First-principles data

Crystal, Space group, Theory, Formation energy per atom [eV atom⁻¹], observed
Cd3SeTe2, I4/mmm, PBEsol, -0.31, -
15R-ZnS, R3m, r²SCAN, -0.98, ZnS (phase not stated): formation enthalpy = -205.6 kJ/mol (298 K)
dolomite CaMgC2O6, -, r²SCAN, -2.36, "formation enthalpy = -2324.5 kJ/mol (dolomite, 298 K)"
InBP2, P3m1, r²SCAN, 0.08, -